vdW-DF3-opt2 gives antifluorite Be2B an elastic constant C33 of 264 GPa, an elastic constant C44 of 137 GPa and an elastic constant C66 of 137 GPa.